Calculated properties

Tl₂MgCaI₆ (Pm, #6); rVV10; formation energy: -1.35 eV/atom
Ti3Mg5 (Pmmm); r2SCAN; formation energy: 0.13 eV/atom
SrGe2Te3 (P-3m1); HSE06; formation energy: -0.59 eV/atom
Al₄P₃Sb (I4̄2m, #121); r2SCAN; formation energy: -0.58 eV/atom